First-principles data

compound & space group & case & functional & remark & result \\
\hline
Ge2SiC & P3m1 & Al substituting for Ge (3-fold site), 1 in 18 & PBE & - & density of states within about 0.4 eV of the Fermi level 0.140 states/eV per atom \\
orthorhombic AuSn2In2 & C222, #21 & arsenic replacing indium (site 2 of 2), 25% As-doped & PBEsol & - & density of states within about 0.4 eV of the Fermi level 0.408 states/eV per atom \\
orthorhombic Mg2Ag5 & Immm, #71 & - & PW91 & - & density of states within about 0.4 eV of the Fermi level 0.279 states/eV per atom \\
NaLiBa2Ca4N2 & Amm2 & - & PBEsol & - & density of states within about 0.4 eV of the Fermi level 0.681 states/eV per atom; energy of mixing from NaLiBa6N2 and NaLiCa6N2 in the P-6m2 structure 11.85 meV/atom \\
FeSb3 skutterudite & - & silver replacing iron, substituted fraction x = 1/8 & PBEsol & doubtful & density of states within about 0.4 eV of the Fermi level 0.597 states/eV per atom; spin polarisation near the Fermi level -48.13 %; net spin moment of the cell 4.399 μB \\
orthorhombic ThPt2Si2 & Immm, #71 & neutral platinum vacancy, -1.2% biaxial strain in the (100) plane, 25-atom supercell & PBEsol & - & density of states within about 0.4 eV of the Fermi level 0.475 states/eV per atom \\
trigonal NiS & P-3m1, #164 & neutral nickel vacancy, 36-site supercell & PBE & - & density of states within about 0.4 eV of the Fermi level 0.752 states/eV per atom \\
NiRhCuAl & Pmm2 & - & r2SCAN & - & density of states within about 0.4 eV of the Fermi level 0.744 states/eV per atom \\
orthorhombic Fe2OSe & Cmmm, #65 & chlorine replacing oxygen, substituted fraction x = 1/8 & PBEsol & - & density of states within about 0.4 eV of the Fermi level 0.962 states/eV per atom; spin polarisation near the Fermi level 0.98 %; net spin moment of the cell 1.591 μB; largest spin moment on one atom 2.737 μB \\
hcp Al & P63/mmc & neutral Al vacancy, 36-atom cell & PBE+D3(BJ) & - & density of states within about 0.4 eV of the Fermi level 0.397 states/eV per atom \\
hexagonal TiNbAlC & P-6m2, #187 & - & LAK & - & density of states within about 0.4 eV of the Fermi level 0.316 states/eV per atom \\
trigonal Pt3S2Se4 & P-3m1, #164 & tin replacing platinum (next to 6 Se), substituted fraction x = 1/12 & GFN1-xTB (tight binding) & - & density of states within about 0.4 eV of the Fermi level 0.295 states/eV per atom \\